Simulation summary

the gas-phase dissociation CH2=C=CH2 → CH2C≡CH + H, parent molecule: allene
functional: PBE0-D3(BJ)//ωB97X-D3(BJ)
remark: not checked against measurements
bond dissociation energy at 0 K: 3.76 eV